Tl2PdS2 [No. 36]
functional: DFT-r2SCAN
D_calc: 7.749 g/cc
average nearest-neighbor distance: 2.661 Å
cell length a: 3.558 Å
unit-cell edge length b: 11.86 Å
c-axis length: 11.77 Å
average distance from the Tl site to its first coordination shell: 3.554 Å

TaFe6Al [No. 123]
functional: DFT-PBEsol
D_calc: 9.421 g/cc
average nearest-neighbor distance: 2.511 Å
cell length a: 3.551 Å
c-axis length: 7.590 Å
⟨d⟩ from the Al site to its 12 NNs: 2.528 Å

Zn2HgO3 [No. 12]
functional: DFT-r2SCAN
D_calc: 9.021 g/cc
average nearest-neighbor distance: 2.149 Å
cell length a: 16.05 Å
unit-cell edge length b: 3.063 Å
c-axis length: 6.000 Å
lattice parameter β (conventional cell): 108.8 deg

Sr2HfTiO6 [No. 99]
functional: DFT-PBEsol
D_calc: 6.431 g/cc
average nearest-neighbor distance: 2.118 Å
cell length a: 4.007 Å
c-axis length: 8.000 Å
⟨d⟩ from the Hf site to its 6 NNs: 2.032 Å